{"formula": "Cr single atom on pristine 1H-phase NbS2 monolayer, free-standing", "xc": "rev-vdW-DF2", "remark": "the same calculation in r2SCAN+rVV10 missed its lab check", "E_ads at the most favorable site, referenced to the isolated atom, positive for binding [eV]": 4.03, "ΔETS for atom permeation, referenced to the gas-phase atom [eV]": -1.32, "energy relative to bulk Cr at its deepest site [eV]": 0.31, "formation energy of the pass-through transition state, referenced to bulk Cr [eV]": 3.02}
{"formula": "single Ru atom on freestanding pristine monolayer 1T-PtS2", "xc": "rev-vdW-DF2 on r2SCAN+rVV10 geometries", "remark": "the same calculation in r2SCAN+rVV10 missed its lab check; may not be converged", "E_ads at the most favorable site, referenced to the isolated atom, positive for binding [eV]": 4.63, "ΔETS for atom permeation, referenced to the gas-phase atom [eV]": -2.64}